DFT results

* AlTe2 (space group C2/m): r²SCAN+rVV10 volume 30.5 Å³ per atom
* Mg2Ir5InSi2 (space group P4/mbm): r2SCAN meta-GGA volume 15.5 Å³ per atom
* LaY14In (space group Amm2): r2SCAN meta-GGA volume 32.8 Å³ per atom
* MnPtI6 (space group P-31m): r²SCAN+U+rVV10 volume 36.4 Å³ per atom
* TaVWMo (space group F-43m): r2SCAN meta-GGA volume 15.6 Å³ per atom
* MnPuF6·3H2O (space group Cc): r²SCAN+U volume 10.0 Å³ per atom
* Li2CdMoF8 (space group C2/m): r²SCAN+U volume 12.3 Å³ per atom
* LiEuCo4P4 (space group P4/mmm): r2SCAN meta-GGA volume 13.9 Å³ per atom
* sodium germanide (NaGe) (space group P2_1/c): r2SCAN meta-GGA volume 25.1 Å³ per atom
* Pt6CuGa2 (space group P4_2/mnm): r2SCAN meta-GGA volume 14.6 Å³ per atom
* K3Sr2RhO6 (space group C2/m): r2SCAN meta-GGA volume 16.0 Å³ per atom
* Ti4PSe5 (space group C2/m): r2SCAN meta-GGA volume 19.9 Å³ per atom
* Li2AlBr5 (space group Pnnm): r²SCAN+rVV10 volume 29.5 Å³ per atom
* NdSm2Tb5 (space group Pbam): r2SCAN meta-GGA volume 32.8 Å³ per atom
* Sr3Ag2In4 (space group C2/m): r2SCAN meta-GGA volume 28.6 Å³ per atom
* Zr6Au5In (space group Immm): r2SCAN meta-GGA volume 20.0 Å³ per atom
* ZnIn2Ga9 (space group P4/mmm): r2SCAN meta-GGA volume 19.5 Å³ per atom
* Li2Pb3Se4 (space group C2/m): r²SCAN+rVV10 volume 25.0 Å³ per atom
* VMo2CoP4 (space group P-3m1): r2SCAN meta-GGA volume 13.6 Å³ per atom
* BaMg4Pd (space group Pmma): r2SCAN meta-GGA volume 26.5 Å³ per atom
* MgFe3Rh4 (space group Pmmm): r2SCAN meta-GGA volume 13.7 Å³ per atom
* Mg6GaSn (space group P4/mmm): r2SCAN meta-GGA volume 21.2 Å³ per atom
* K5SrNbP4 (space group Cc): r²SCAN+rVV10 volume 30.7 Å³ per atom
* Fe4NiIrSi2 (space group P-4m2): r2SCAN meta-GGA volume 11.7 Å³ per atom